Calculated properties

Mg9Sb2Te6 in P-3m1 | hybrid DFT (HSE06) | calculated band gap 0.88 eV
Ge4Si4B9As8N9 in P3m1 | hybrid DFT (HSE06) | calculated band gap 2.03 eV
ScGaTeS2 in P-3m1 | HSE06+D3 | calculated band gap 1.79 eV
CaHg2Cd2O4(OH)Cl in C2/m | HSE06+D3 | calculated band gap 3.27 eV
TiSi2O6 in P4_32_12 | hybrid DFT (HSE06) | calculated band gap 6.27 eV
Mg13Cd7Zn14SnSe35 in P1 | HSEsol | calculated band gap 1.33 eV
InGaTeO6 in P321 | hybrid DFT (HSE06) | calculated band gap 3.04 eV
Li2CuI3 in Cmc2_1 | hybrid DFT (HSE06) | calculated band gap 4.11 eV
KBiO(SO4) in P-1 | hybrid DFT (HSE06) | calculated band gap 4.95 eV
RbBiSe2 in P63/mmc | r²SCAN+rVV10 | calculated band gap 1.38 eV
SrTa2As2O9 in R-3m | hybrid DFT (HSE06) | calculated band gap 4.65 eV
Zn3(OH)2Se2 in Fdd2 | hybrid DFT (HSE06) | calculated band gap 1.90 eV